[r2SCAN+rVV10 shifted to the HSE06 gap] FrVP2S7 (C2): refractive index along the c axis at 589 nm = 2.15, index of refraction along b at a wavelength of 589 nm = 2.32, refractive index at 589 nm normal to the bc plane = 2.38